First-principles data

Formula & Symmetry & System & Theory & Remark & Result \\
\hline
tetragonal Ba4Ca5 & No. 139 & - & DFT-HSE06 & - & near-Fermi-level density of states (DOS, window half-width ≈ 0.4 eV) 1.207 states/eV per atom \\
trigonal InAuCuBi & No. 156 & neutral gold-site vacancy, periodic cell with 36 atoms & DFT-r2SCAN & - & average outward displacement of the defect's nearest neighbors -0.069 Å; greatest distance moved by any host atom 0.103 Å \\
VWMoRu & F-43m & Ti substituting for V, 1 in 8 & DFT-r2SCAN & - & unit-cell parameter a 6.166 Å; mean distance between the dopant and its 8 nearest neighbours 2.681 Å; change in cell volume per atom 0.439 % \\
monoclinic Fe3Co4NiB4 & No. 8 & - & DFT (LDA) & - & near-Fermi-level density of states (DOS, window half-width ≈ 0.4 eV) 0.971 states/eV per atom; near-EF spin polarization -38.01 %; largest atomic spin magnetic moment 2.009 μB \\
rhombohedral Sc4Pt2NiZn & No. 166 & zirconium replacing scandium (14-fold site), substitution level 1/16 & DFT-PBEsol & - & substitutional energy 0.5 eV \\
tetragonal Y8Sn5Bi & No. 82 & neutral yttrium-on-tin antisite defect (site 2 of 2), 28-site supercell, all Δμ = 0 relative to the elemental phases & PET-OMat-S (machine-learned potential) & - & formation energy E_f 3.6 eV \\
V6MnIn & Pm-3 & neutral V-on-Mn antisite, 32-atom cell & MS-PBEl & - & near-Fermi-level density of states (DOS, window half-width ≈ 0.4 eV) 1.027 states/eV per atom \\
Ba2SrCaS4 & Cmmm & - & DFT-PBEsol & doubtful & harmonic mean of the directional hole effective masses 0.513 m₀ \\
monoclinic Sr2TiPbO6 & No. 14 & neutral oxygen-site vacancy (site 3 of 3), 40-site supercell, all Δμ = 0 relative to the elemental phases & DFT-HSE06 & - & formation energy E_f 2.0 eV \\
orthorhombic Pb5Sn3S4Se4 & No. 25 & arsenic replacing sulfur (site 3 of 4), x_As = 12.5% & DFT-HSE06 & - & calculated occupied-unoccupied gap 0.000 eV \\
BaCaZn2Sn2 & Cm & - & DFT-PBEsol & - & calculated energy band gap 0.0 eV \\
orthorhombic Sr3InO & No. 51 & neutral indium-site vacancy, periodic cell with 30 atoms & DFT-r2SCAN & - & average outward displacement of the defect's nearest neighbors 0.069 Å; greatest distance moved by any host atom 0.129 Å \\